At the HSE06 ΔSCF on r2SCAN+rVV10 geometries level, a surface Ga atom (bonded to 3 O, and to O of the adsorbate; 2.0 Å below the adsorbate-free surface's top heavy atom) beside reacted MoO2Cl2 (split into ClMoO2 (on Ga and O) and Cl (on Zn)) on bare amorphous InGaZnO4 (coverage 0.86 per nm²) (remark: its lab check passed, but had no case like this; one small patch, and a learned potential made the glass; other products may be lower) shows a gallium 2p3/2 core-electron binding energy shift (ΔCEBE) from the same level in the substrate of 0.65 eV.